First-principles data

the reaction N2H4* → 2 NH2* on Mo(110) precovered with 7.1 F per nm², 1.12 nm² cell / harmonic transition-state theory on rev-vdW-DF2 (remark: this method missed its lab check on clean surfaces' barriers; the layer rearranges into a higher form than its reference, and a lower one may exist; any barrier to entering the layer is left out) / decadic logarithm of the reactive sticking coefficient at 300 °C in the absence of blocking by the layer: 0.0